Simulation summary

r2SCAN predicts that BaZn (Pm-3m) has a magnetization M of 0.00 μ_B/atom.

r2SCAN gives Al$_{12}$Sr$_{8}$O$_{21}$Te$_{2}$ (Pm, #6) a calculated Kane energy parameter of the lowest vertical band-to-band transition of 0.73 eV.

r2SCAN's bands with HSE06's correction to the gap (with spin-orbit coupling) predicts that MgGeTeO$_{6}$ (P312, #149) (temperature: 300, carriers: electrons, doping: 19) has a calculated electronic band gap E$_{g}$ with SOC included of 4.86 eV.

LDA predicts that LaGeSi (P-3m1) has a volume of 21.7 Å³ per atom.